{"formula": "Nb-Ag compound NbAg₂", "sg": "Immm", "xc": "MACE-MPA-0 (machine-learned potential)", "remark": "without LO-TO splitting", "top optical phonon [cm-1]": 163}
{"formula": "niobium boride (Nb₃B₄)", "sg": "Immm", "case": "(100) plane strained biaxially by +2%, remaining dimensions unchanged", "xc": "HSE12s", "density of states within about 0.2 eV of the Fermi level [states/eV per atom]": 0.274, "energy relative to the unstrained cell [meV/atom]": 18.35, "mean in-plane stress, positive in tension [GPa]": 13.55}
{"formula": "LaPtSnSi", "sg": "Cmcm", "xc": "GGA-PBEsol", "calculated band gap [eV]": 0.0}
{"formula": "Hf3ZrCu4", "sg": "P4/mmm", "xc": "HLE17", "remark": "doubtful", "net moment [μB/atom]": 0.2}
{"formula": "ordered Cu₂HgSn₀.₅Ge₀.₅O₄", "sg": "Amm2", "xc": "rMGGAC", "density of states within about 0.4 eV of the Fermi level [states/eV per atom]": 0.316}
{"formula": "ordered Al₀.₅Ga₀.₅Te", "sg": "Cm", "case": "biaxially strained by +1.5% in the (001) plane", "xc": "GLLB-SC", "hole mass (harmonic mean over directions) [m_e]": 0.350}
{"formula": "vanadium sulfide (V₅S₄)", "sg": "I4/m", "case": "(100) plane strained biaxially by +2.4%, remaining dimensions unchanged", "xc": "TASK", "density of states within about 0.2 eV of the Fermi level [states/eV per atom]": 0.621}
{"formula": "ordered HfTaS₂.₅Se₁.₅", "sg": "P3m1", "case": "P = 6 GPa", "xc": "HSE06+D3(BJ)", "density of states within about 0.4 eV of the Fermi level [states/eV per atom]": 0.257}
{"formula": "scandium niobium oxide (ScNbO₄)", "sg": "Cmmm", "case": "-0.8% [100] uniaxial strain", "xc": "LDA", "hole mass (harmonic mean over directions) [m_e]": 1.907, "energy relative to the unstrained cell [meV/atom]": 1.142, "uniaxial stress, positive in tension [GPa]": -3.817}
{"formula": "barium lutetium oxide (Ba₂Lu₂O₅)", "sg": "Ima2", "xc": "r²SCAN", "remark": "doubtful", "hole mass (harmonic mean over directions) [m_e]": 0.898}
{"formula": "rhodium bismuth selenide (RhBiSe)", "sg": "P2₁3", "case": "P = 3 GPa", "xc": "HSEsol", "calculated smallest direct gap [eV]": 1.030}
{"formula": "Hg4P6N12O", "sg": "I-43m", "xc": "GGA-PBEsol", "hole mass (harmonic mean over directions) [m_e]": 2.307}